Calculated properties

NbPtSi on AlN(000-1) by DFT-r2SCAN → interfacial energy per unit area (γ_int) 2.50 J/m²
rhombohedral Sb(0001)/cubic GaSb(111)A interface by r2SCAN+rVV10 (remark: this method failed a lab check: work of separation) → work per unit area to separate the interface into two free surfaces 0.61 J/m²
orthorhombic LaRh(001)/cubic CrN(100) interface by r2SCAN+rVV10 (remark: this method failed a lab check: work of separation) → work per unit area to separate the interface into two free surfaces 2.07 J/m²
cubic BeTe(110)/tetragonal CuGaSe2(110) heterojunction, lattice match 3 by r2SCAN+rVV10 with dielectric-dependent hybrid r2SCAN band edges (remark: this method missed its lab check) → valence band offset Ev(BeTe) − Ev(CuGaSe2) -0.14 eV, conduction band offset Ec(BeTe) − Ec(CuGaSe2) 1.26 eV
P-3m1 TiSe2(0001) on R-3c NdAlO3(0001) by r2SCAN+rVV10 with HSE06 band edges (remark: this method failed a lab check: a barrier's change between two metals on one substrate; 4f levels left out) → Schottky barrier Φn 3.56 eV, Schottky barrier Φp 2.11 eV
P63/m Ba4Ta2O9(0001) on P-3m1 La2O2Se(0001) by r2SCAN+rVV10 → work per unit area to separate the interface into two free surfaces 0.55 J/m², shortest interatomic distance across the interface 2.38 Å, interface dipole potential -2.28 eV
a-Al2Hf2O7/GaSb gate stack by DFT-r2SCAN (remark: a learned potential made the glass; this method failed its lab check) → insulator density 6.537 g/cm³, ε_inf (insulator) 3.517
cubic NiSi2(110)/cubic LaAlO3(110) interface by r2SCAN+rVV10 (remark: this method failed a lab check: work of separation) → work per unit area to separate the interface into two free surfaces 1.55 J/m²
crystalline Ti3Al on amorphous Al2O3 by DFT-r2SCAN (remark: a learned potential made the glass; this method failed its lab check) → effective metal work function 3.697 eV
C49-TiSi2 on Si(111), with segregated W by r2SCAN with HSE06 band edges (remark: this method failed its lab check) → Schottky barrier Φn 0.48 eV, Schottky barrier Φp 0.64 eV
TaPd2/c-BN(110) Schottky contact by DFT-r2SCAN → interfacial energy per unit area (γ_int) 3.72 J/m²
Pm-3m CuAu3(111) on P63/mmc BaAgSb(0001) by r2SCAN+rVV10 with HSE06 band edges (remark: this method failed a lab check: a barrier's change between two metals on one substrate) → Schottky barrier Φn 0.84 eV, Schottky barrier Φp -0.48 eV
cubic LaMg(110)/cubic ZnS(110) interface by r2SCAN+rVV10 (remark: this method failed a lab check: work of separation) → work per unit area to separate the interface into two free surfaces 1.86 J/m²
hexagonal TaB2(0001)/tetragonal AlGaAs2(112) [zincblende (110)] interface by r2SCAN+rVV10 → shortest interatomic distance across the interface 2.53 Å, interface dipole potential 0.69 eV
ML MoSi2N4 supported on CoSi2(111) by r2SCAN+rVV10 with HSE06 band edges (remark: this method failed a lab check: a barrier's change between two contacts, against spectra) → Schottky barrier Φn 1.269 eV, Schottky barrier Φp 1.108 eV
AlSi on top of a-HfO2 by r2SCAN with HSE06 band edges (remark: a learned potential made the glass; doubtful) → Schottky barrier Φp 4.478 eV
Amm2 BaTiO3(100) on I41/amd HfSiO4(110) by r2SCAN+rVV10 with HSE06 band edges → valence band offset Ev(BaTiO3) − Ev(HfSiO4) 0.54 eV, conduction band offset Ec(BaTiO3) − Ec(HfSiO4) -3.24 eV
Ibam Ba2ZnAs2(010) on P-4m2 HgCdTe2(100) [zincblende (110)] by r2SCAN+rVV10 → work per unit area to separate the interface into two free surfaces 0.47 J/m², shortest interatomic distance across the interface 2.66 Å, interface dipole potential -1.58 eV
P-3m1 CaMg2Bi2(0001) on Fm-3m K2Se(111) by r2SCAN+rVV10 → work per unit area to separate the interface into two free surfaces 0.53 J/m², shortest interatomic distance across the interface 2.54 Å, interface dipole potential 1.58 eV
junction between β-Al0.75In0.5Ga0.75O3 and β-Ga2O3, coherently strained to (010)-oriented β-Al0.75In0.5Ga0.75O3 by a dielectric-dependent hybrid + SOC → conduction band offset Ec(β-Ga2O3) − Ec(β-Al0.75In0.5Ga0.75O3) -0.065 eV, computed energy gap of β-Al0.75In0.5Ga0.75O3 4.952 eV, computed energy gap of β-Ga2O3 4.866 eV
tetragonal Ni3P(110) on a cubic LiH(100) substrate by r2SCAN+rVV10 with HSE06 band edges (remark: this method failed a lab check: a barrier's change between two metals on one substrate) → Schottky barrier Φn 1.35 eV, Schottky barrier Φp 2.61 eV
BaSi/Si(100) Schottky contact, with interfacial B by r2SCAN with HSE06 band edges (remark: this method failed its lab check) → Schottky barrier Φn 0.68 eV, Schottky barrier Φp 0.44 eV
tetragonal LaOCl(001)/hexagonal WN(10-10) interface by r2SCAN+rVV10 (remark: this method missed its lab check) → film's static dielectric constant along the surface normal 10.5
cubic PbTe(100)/tetragonal AlInAs2(100) [zincblende (110)] interface by r2SCAN+rVV10 → work per unit area to separate the interface into two free surfaces 0.54 J/m², shortest interatomic distance across the interface 2.65 Å, interface dipole potential -0.70 eV
cubic FeS2(100)/orthorhombic SrBi2Ta2O9(100) heterojunction by r2SCAN+rVV10 with HSE06 band edges → valence band offset Ev(FeS2) − Ev(SrBi2Ta2O9) 1.34 eV, conduction band offset Ec(FeS2) − Ec(SrBi2Ta2O9) -0.16 eV
cubic Rh2P(110) on a cubic MgAl2O4(110) substrate by r2SCAN+rVV10 with HSE06 band edges (remark: this method failed a lab check: a barrier's change between two metals on one substrate) → Schottky barrier Φn 3.62 eV, Schottky barrier Φp 3.65 eV
SrZr0.25Sn0.75O3/LaGa0.25Sc0.75O3 on LaGa0.25Sc0.75O3(001) by a dielectric-dependent hybrid + SOC (remark: this method failed a lab check: barrier for electrons) → conduction band offset Ec(LaGa0.25Sc0.75O3) − Ec(SrZr0.25Sn0.75O3) 1.495 eV
tetragonal K2PtCl4(100)/orthorhombic Ag2BaSnS4(010) heterojunction by r2SCAN+rVV10 with HSE06 band edges → valence band offset Ev(K2PtCl4) − Ev(Ag2BaSnS4) 0.01 eV, conduction band offset Ec(K2PtCl4) − Ec(Ag2BaSnS4) 1.76 eV
Ga_Si at the abrupt SiO2/Si(111) interface, areal density 1.95 × 10¹⁴ cm⁻² by DFT-HSE06 (remark: a nearly equal site gives another shift; an idealized interface; this method failed its lab check) → energy change on moving the impurity from bulk silicon to the interface -0.23 eV
Si-terminated La2SiO5(010) (X1 oxyorthosilicate structure) covered by Fe(110) by r2SCAN+rVV10 → separation between the metal and substrate slabs 1.75 Å
a-Ge0.7Si0.3O2/4H-SiC gate stack by dielectric-dependent PBE0 (remark: a learned potential made the glass) → computed gate dielectric bandgap 7.448 eV
Rh3Ti on top of a-Al2O3 by r2SCAN with HSE06 band edges (remark: a learned potential made the glass; doubtful) → Schottky barrier Φp 3.917 eV